compound	space group	case	method	remark	²⁷Al Fermi contact coupling A$_{iso}$ [MHz]	axial part b of the aluminum-27 hyperfine interaction (A∥ = A$_{iso}$ + 2b) [MHz]
wurtzite aluminum nitride	P6$_{3}$mc	Li substituting for Al (Li$_{\mathrm{Al}}$), charge 0, spin 1, about Cs symmetry, nucleus: Al with 4 N at 1.87 to 1.89 Å, 1.89 Å from the atom with the most spin	hybrid DFT (HSE06)	the isotropic part lacks core polarization	-13.2	0.54